At the DFT (r2SCAN) level, Ti3AlGeSi4 in I41/amd shows a density of 4.47 g/cm³, an energy above competing phases of 13 meV/atom, a cohesive energy of 5.00 eV/atom and a states at Fermi level of 0.27 per eV per atom.

According to DFT (PBEsol), HfZn in Cmcm, No. 63 has an energy of formation of -0.2 eV/atom.

According to DFT (PBEsol), Fe₂GeO₅ in Pnma, No. 62 has a density of 4.48 g/cm³ and an energy above competing phases of 101 meV/atom.

According to the study of doping limits (r2SCAN+rVV10, against HSE06's band edges), Rb₂Sn₂O₃ in R3̄m, No. 166 has a p-type doping limit above the valence-band top of -1.08 eV and a n-type doping limit below the conduction-band bottom of -0.16 eV.